First-principles data

DFT-r2SCAN run on cubic Y₁₂Ni₆Ge [Im3̄] finished: average on-site plus induced spin moment μ_s per Ni = 0.26 μB
DFT-r2SCAN run on Ag2MnSb2S6 [C2/m] finished: closest Mn–S contact distance = 2.54 angstrom, closest Sb–S contact distance = 2.61 angstrom, closest Ag–S contact distance = 2.68 angstrom